HSE06 ΔSCF on r²SCAN geometries gives an In atom (with a share of the trapped electrons; neighbours O at 2.22, 2.28, 2.34, 2.40 and 2.43 Å; nearest metal In at 3.03 Å; 2.95 Å from the defect) at interstitial H (charge -1; as a hydroxyl; nearest metals In at 2.6 Å, In at 2.7 Å, In at 2.9 Å, Ga at 3.1 Å and In at 3.3 Å) in a-InGaZnO$_{4}$ (low density, 5.53 g/cc) (remark: not checked against measurements; a learned potential made the glass; metals trap two of the electrons, and in HSE06 such forms are almost never as stable as charge +1; without the cell's charged background, about 0.2 eV higher per unit of positive charge) a core-level In 3d binding-energy shift (relative to its element's mean in the defect-free film) of -0.48 eV.